G₀W₀@r2SCAN gives theta-TaN [P-6m2] a lifetime of electrons at 2 eV by G0W0 of 25.7 fs, an inelastic mean free path of electrons at 2 eV by G0W0 of 18.1 nm, an inelastic mean free path of electrons at 5 eV by G0W0 of 2.0 nm, a lifetime of holes at 2 eV by G0W0 of 17.9 fs and an inelastic mean free path of holes at 2 eV by G0W0 of 7.7 nm.